First-principles data

Q: What does HISS give for a magnesium-on-hafnium substitution neighboring a vacant oxygen site in ordered Hf0.5Zr0.5O2 in Pc (2Hf+1Zr-coordinated O site (mean 2.11 Å), net spin polarization 0 μB in the +2 charge state and 1 μB in the +1 charge state) (remark: a lower electronic state was found; one charge is never the lowest (negative U); such values missed their lab check)?
A: The Franck–Condon relaxation energy in charge state +2 after a vertical transition from charge state +1 is 3.58 eV and the Franck–Condon relaxation energy in charge state +1 after a vertical transition from charge state +2 is 4.51 eV.

Q: What does r²SCAN give for Si on C's site next to a vacancy of C in 4H-SiC in P63mc (on the hexagonal site of C and the quasi-cubic site of C, net spin 0 μB at charge 0 and 1 μB at charge -1) (remark: such values missed their lab check)?
A: The Franck–Condon relaxation energy in charge state 0 after a vertical transition from charge state -1 is 0.51 eV, the Huang-Rhys parameter for charge state 0, from the relaxed geometry of charge state -1 is 12, the effective phonon energy ħΩ in charge state 0, along the 0/-1 configuration coordinate is 39 meV, the Franck–Condon relaxation energy in charge state -1 after a vertical transition from charge state 0 is 0.48 eV, the Huang-Rhys parameter for charge state -1, from the relaxed geometry of charge state 0 is 11 and the effective phonon energy ħΩ in charge state -1, along the 0/-1 configuration coordinate is 38 meV.